reaction RhCp(CO)2(g) + 12 H2O(g) → Rh(s) + 7 CO2(g) + 29/2 H2(g) | ωB97M-V with measured sublimation enthalpies (remark: this method missed its lab check) | reaction enthalpy at 298 K 3.04 eV
reaction Ru(acac)2(CO)2(g) + 2 BH3(g) → Ru(s) + 2 BH2OC(CH3)(CHC(CH3)(O))(g) + 1/4 Hacac(g) + 3/4 CO2(g), Hacac: acetylacetone (enol), acac: acetylacetonate | ωB97M-V with measured sublimation enthalpies (remark: this method missed its lab check) | reaction enthalpy at 298 K -4.63 eV
overall reaction Mo(CH2CHCH2)4(g) + 24 N2O(g) → Mo(s) + 12 CO2(g) + 10 H2(g) + 24 N2(g) | ωB97M(2) with measured sublimation enthalpies (remark: the same calculation in ωB97M-V missed its lab check) | reaction enthalpy at 298 K -72.31 eV
the reaction Ir(MeCp)(cod)(g) + 9/4 CH3OH(g) → Ir(s) + 7 C2H4(g) + 9/4 CO(g), cod: 1,5-cyclooctadiene | ωB97M-V with measured sublimation enthalpies (remark: this method missed its lab check) | reaction enthalpy at 298 K 4.21 eV
reaction Mo(C6H6)2(g) + 2 SiH3CH3(g) → MoSi2(s) + 2 C6H6(g) + C2H2(g) + 5 H2(g) | ωB97M(2) with measured sublimation enthalpies and rev-vdW-DF2's formation energy of the solid (remark: the same calculation in ωB97M-V missed its lab check) | reaction enthalpy at 298 K 0.62 eV